| formula | system | theory | shortest bond from adsorbate Sb to surface O [Å] | d_min(H···Cl) for O-H···Cl hydrogen bonds donated by the surface [Å] | largest adsorption-induced change in Sb-Cl bond length [Å] |
|---|---|---|---|---|---|
| SbCl3 on α-cristobalite SiO2(101) with 4.9 single silanols per nm² | molecularly adsorbed at 0.61 per nm² | r²SCAN+rVV10 | 2.69 | 2.28 | 0.082 |